Calculations on Al$_3$Ga$_3$As$_2$Sb$_4$ [C222, No. 21] with hybrid DFT (HSE06) yield a density of electronic states g(E) within roughly 0.4 eV on either side of the Fermi level of 0.308 states/eV per atom.
With v2-sregTM, we obtain for the neutral Ir vacancy (V$_\text{Ir}$) in IrCuO$_4$ [I4$_1$md, No. 109] (supercell of 24 atoms) a density of electronic states g(E) within roughly 0.4 eV on either side of the Fermi level of 0.615 states/eV per atom.
Calculations on NbNi [P4/nmm, No. 129] with DFT (r2SCAN) yield a density of electronic states g(E) within roughly 0.4 eV on either side of the Fermi level of 0.661 states/eV per atom.
Calculations on Ca$_2$CuN$_2$ [I4/mmm, No. 139] with HISS yield a density of electronic states g(E) within roughly 0.4 eV on either side of the Fermi level of 0.512 states/eV per atom.